Calculated properties

amorphous In-Zn oxide (In:Zn = 1:1), O atom (bonded to 3 In and 1 Zn; 3.50 Å from the defect) at an O vacancy holding one H (charge +1; as H on metal; the missing O was bonded to 3 In and 1 Zn; nearest metals Zn at 1.8 Å, In at 2.2 Å, In at 2.3 Å, In at 2.8 Å and In at 2.9 Å) by r2SCAN meta-GGA (remark: such values missed their lab check; a learned potential made the glass) => ¹⁷O C_Q 3.23 MHz, asymmetry parameter of the nuclear quadrupole interaction 0.74
a-In–Ga–Zn–O with cation ratio In:Ga:Zn = 1:2:1, O atom (bonded to 2 Ga and 1 Zn; to 2 Ga and 2 Zn without the defect; 2.67 Å from the defect) at an O vacancy holding two H (charge 0; as two H on metals; the missing O was bonded to 2 Ga and 1 Zn; nearest metals Ga at 1.7 Å, Zn at 2.6 Å, Ga at 2.6 Å, Ga at 3.1 Å and Ga at 3.1 Å) by LAK on r²SCAN geometries (remark: such values missed their lab check; a learned potential made the glass; includes a lasting rearrangement of the glass) => ¹⁷O C_Q -3.96 MHz
amorphous In2O3, O atom (bonded to 3 In at 2.06 to 2.13 Å), defect-free, quenched sample 7 by r2SCAN meta-GGA (remark: such values missed their lab check; a learned potential made the glass) => ¹⁷O C_Q 2.11 MHz, asymmetry parameter of the nuclear quadrupole interaction 0.52
amorphous In-Ga-O with In:Ga = 1:2, O atom (neighbours Ga at 1.84 Å (which has 4 O), Ga at 1.90 Å (4 O), Ga at 1.93 Å (4 O); 3.87 Å from the defect) at an O vacancy (charge +2; the missing O was bonded to 2 In and 1 Ga; nearest metals Ga at 2.2 Å, In at 2.5 Å, Ga at 2.5 Å, In at 2.9 Å and In at 3.5 Å) by LAK on r²SCAN geometries (remark: such values missed their lab check; a learned potential made the glass) => ¹⁷O C_Q 5.63 MHz, asymmetry parameter of the nuclear quadrupole interaction 0.25
a-In–Ga–Zn–O with cation ratio In:Ga:Zn = 5:1:3, O atom (bonded to 3 In and 1 Zn; 2.69 Å from the defect) at interstitial H (charge -1; as H on metal; nearest metals Zn at 1.7 Å, In at 1.9 Å, In at 2.7 Å, In at 3.3 Å and Ga at 3.3 Å) by LAK on r²SCAN geometries (remark: such values missed their lab check; a learned potential made the glass; usually not the lowest form at this charge) => ¹⁷O C_Q 2.33 MHz
amorphous Ga-Zn-O with Ga:Zn = 1:2, O atom (bonded to 2 Ga and 1 Zn; 2.67 Å from the defect) at an O vacancy with one H 3.8 Å away (charge -1; as H on metal; the missing O was bonded to 2 Ga and 1 Zn; the metals nearest to the vacant site are Zn at 1.7 Å, Ga at 1.8 Å, Zn at 2.1 Å, Zn at 2.4 Å and Zn at 2.8 Å) by HSE06 on r²SCAN geometries (remark: such values missed their lab check; a learned potential made the glass; metals trap two of the electrons, and in HSE06 such forms are almost never as stable as charge +1) => ¹⁷O C_Q 4.31 MHz
a-In–Ga–Zn–O with cation ratio In:Ga:Zn = 2:1:3, O atom (bonded to 2 In and 1 Zn; 3.98 Å from the defect) at an O vacancy holding one H (charge +1; as H on metal; the missing O was bonded to 2 In and 2 Zn; nearest metals Zn at 2.0 Å, In at 2.1 Å, In at 2.4 Å, Zn at 2.5 Å and Zn at 3.5 Å) by HSE06 on r²SCAN geometries (remark: such values missed their lab check; a learned potential made the glass) => ¹⁷O C_Q 4.41 MHz
amorphous In-Zn-O with In:Zn = 2:1, O atom (bonded to 4 In; 3.31 Å from the defect) at interstitial H (charge +1; as a hydroxyl; nearest metals Zn at 2.4 Å, In at 2.8 Å, In at 2.8 Å, In at 2.9 Å and In at 3.2 Å) by r2SCAN meta-GGA (remark: such values missed their lab check; a learned potential made the glass; the sign means little, as η is near 1) => ¹⁷O C_Q -1.92 MHz, asymmetry parameter of the nuclear quadrupole interaction 0.92
amorphous Ga-Zn oxide (Ga:Zn = 5:1), O atom (bonded to 2 Ga and 1 Zn; 1.92 Å from the defect) at interstitial H (charge +1; as a hydroxyl; nearest metals Ga at 2.4 Å, Ga at 2.4 Å, Ga at 2.8 Å, Zn at 2.9 Å and Ga at 3.0 Å) by HSE06 on r²SCAN geometries (remark: such values missed their lab check; a learned potential made the glass) => ¹⁷O C_Q 4.93 MHz
amorphous In-Ga oxide (In:Ga = 1:5), O atom (bonded to 3 Ga at 1.82 to 1.96 Å), defect-free, quenched sample 3 by r2SCAN meta-GGA (remark: such values missed their lab check; a learned potential made the glass) => ¹⁷O C_Q 4.99 MHz, asymmetry parameter of the nuclear quadrupole interaction 0.58
amorphous In-Zn oxide (In:Zn = 1:2), O atom (bonded to 2 In and 2 Zn; 3.31 Å from the defect) at an O vacancy (charge 0; the missing O was bonded to 2 In and 1 Zn; nearest metals In at 1.6 Å, Zn at 1.6 Å, In at 2.1 Å, Zn at 2.9 Å and Zn at 3.2 Å) by HSE06 on r²SCAN geometries (remark: such values missed their lab check; a learned potential made the glass; the sign means little, as η is near 1) => ¹⁷O C_Q -2.61 MHz
a-In–Ga–Zn–O with cation ratio In:Ga:Zn = 1:1:4, O atom (bonded to 4 Zn; 2.58 Å from the defect) at an O vacancy with one H 3.4 Å away (charge -1; as H on metal; the missing O was bonded to 1 Ga and 2 Zn; the metals nearest to the vacant site are Zn at 1.6 Å, Zn at 1.7 Å, Zn at 2.1 Å, Zn at 2.2 Å and Zn at 3.3 Å) by HSE06 on r²SCAN geometries (remark: such values missed their lab check; a learned potential made the glass; it may ionize in a larger cell; metals trap two of the electrons, and in HSE06 such forms are almost never as stable as charge +1; includes a lasting rearrangement of the glass) => ¹⁷O C_Q -2.64 MHz
amorphous In-Ga-O with In:Ga = 2:1, O atom (bonded to 2 In and 2 Ga at 1.91 to 2.42 Å), quenched sample no. 4, free of defects by r2SCAN meta-GGA (remark: such values missed their lab check; a learned potential made the glass) => ¹⁷O C_Q 3.10 MHz, asymmetry parameter of the nuclear quadrupole interaction 0.76
low-density amorphous structure of InGaZnO4 at 4.75 grams per cubic centimetre, O atom (bonded to 2 In and 1 Ga; 3.99 Å from the defect) at interstitial H (charge +1; as a hydroxyl; nearest metals Ga at 2.4 Å, Zn at 2.6 Å, In at 2.7 Å, Ga at 3.2 Å and Zn at 3.3 Å) by LAK on r²SCAN geometries (remark: such values missed their lab check; a learned potential made the glass; includes a lasting rearrangement of the glass) => ¹⁷O C_Q 6.00 MHz
amorphous Ga2O3 (a-Ga2O3), O atom (of a hydroxyl; neighbours Ga at 1.88 Å (which has 4 O), Ga at 1.94 Å (5 O); H at 0.976 Å; 0.98 Å from the defect) at interstitial H (charge +1; as a hydroxyl; nearest metals Ga at 2.4 Å, Ga at 2.5 Å, Ga at 3.0 Å, Ga at 3.1 Å and Ga at 3.2 Å) by HSE06 on r²SCAN geometries (remark: such values missed their lab check; a learned potential made the glass) => ¹⁷O C_Q 8.08 MHz, asymmetry parameter of the nuclear quadrupole interaction 0.77
a-In–Ga–Zn–O with cation ratio In:Ga:Zn = 1:3:2, O atom (bonded to 2 Ga and 1 Zn; 3.14 Å from the defect) at an O vacancy (charge +2; the missing O was bonded to 3 Ga; nearest metals Ga at 1.9 Å, Ga at 2.1 Å, Ga at 2.4 Å, Ga at 3.3 Å and Ga at 3.3 Å) by HSE06 on r²SCAN geometries (remark: such values missed their lab check; a learned potential made the glass; includes a lasting rearrangement of the glass) => ¹⁷O C_Q 5.70 MHz